DFT results

Sc2Al3InN6 (P1, No. 1)
functional: PET-OMAD-S (machine-learned potential)
B_0: 164 GPa

YTaPb (P4/nmm, No. 129)
functional: HSE
B_0: 98 GPa

C6H8I4Hg2N2 (P-1, No. 2)
functional: rVV10
B_0: 12 GPa

YbSbO4 (I4_1/amd, No. 141)
functional: HSE
B_0: 144 GPa

Ti3V3CN5 (P3m1, No. 156)
functional: MACE-MPA-0 (machine-learned potential)
B_0: 271 GPa

LuGe (Cmcm, No. 63)
functional: r²SCAN
B_0: 90 GPa

TaIr (Pnma, No. 62)
functional: GGA-PBEsol
B_0: 264 GPa

Sc2AuAl (P4/mmm, No. 123)
functional: PET-MAD-S 1.6 (machine-learned potential)
B_0: 87 GPa